DFT results

[rVV10] As2STeSe (P2/m, monoclinic) (remark: doubtful: the gap is so narrow that the bands may be inverted): electron effective mass m* = 0.09 m0
[r2SCAN] Sr3SiO (Imma, orthorhombic): electron effective mass m* = 0.13 m0
[MS-PBEl] Ca2TlIO6 (R3, rhombohedral) (remark: doubtful): electron effective mass m* = 1.39 m0
[EV93] TiSiO4 (Cmmm, orthorhombic): electron effective mass m* = 0.92 m0